Computed values

Compound & Space group & System & lab value & Theory & Remark & Ionization energy [eV] \\
\hline
CsVCl$_{6}$ & F-43m, cubic & (110) face, slab thickness = 7.1 Å & - & HISS & - & 8.60 \\
MgAgInSe$_{3}$ & Cm, monoclinic & (010) face, slab thickness = 6.4 Å & - & HSE12s & - & 6.19 \\
RuWO$_{5}$ & Amm2, orthorhombic & (110) face, slab thickness = 5.4 Å & - & r2SCAN & - & 6.62 \\
RbKC$_{2}$ & Pnma, orthorhombic & (010) face, slab thickness = 14.3 Å & - & rev-vdW-DF2 & - & 3.73 \\
zinc telluride & P4$_{2}$/mnm, tetragonal & (100) face, slab thickness = 18.5 Å & ZnTe (cubic): ionisation energy 5.76 eV (298 K, photoelectric threshold) & PBEsol & - & 5.28 \\
RhTaO$_{4}$ & P2/c, monoclinic & (001) face, slab thickness = 5.1 Å & - & r²SCAN+rVV10 & - & 5.95 \\
LiInI$_{4}$O$_{12}$ & P-1, triclinic & 2D slab, 2 ML & - & r²SCAN+D3(BJ)-ATM & - & 7.22 \\
MgCd$_{5}$Te$_{6}$ & Cm, monoclinic & (010) face, slab thickness = 20.6 Å & - & r2SCAN & - & 5.67 \\
tin monosulfide & P2$_{1}$2$_{1}$2$_{1}$, orthorhombic & (001) face, slab thickness = 8.3 Å & SnS (Pnma): ionisation energy 4.71 eV (single crystal, 300 K, XPS) & WC & doubtful: the cells may differ in a second way, such as a distortion that only some of them made, so their differences needn't come from the stated change & 4.94 \\
TlOCl & Pmmn & sheet, 2 layers & - & LDA & - & 7.61 \\
TlHfS$_{2}$F & P2$_{1}$/m, monoclinic & (010) face, slab thickness = 12.7 Å & - & r2SCAN & - & 5.86 \\
MgZn$_{2}$P$_{2}$ & - & (11-20) slab, thickness ≈ 8 Å, indices referred to the ordered cell & - & OFR2 & - & 4.59 \\
ScAgSe$_{2}$ & P-3m1, trigonal & (10-10) face, slab thickness = 6.7 Å & - & r2SCAN & - & 5.70 \\
Al$_{3}$BN$_{2}$P$_{2}$ & P3m1, trigonal & (11-20) face, slab thickness = 8.2 Å & - & HSE06 & - & 5.33 \\
In4GaAs3Sb2 & R3m & (11-20) surface, 6.6 Å film & - & LDA & - & 4.96 \\
HgBiAs & R3m, rhombohedral & (11-20) face, slab thickness = 8.0 Å & - & SG4 & - & 4.28 \\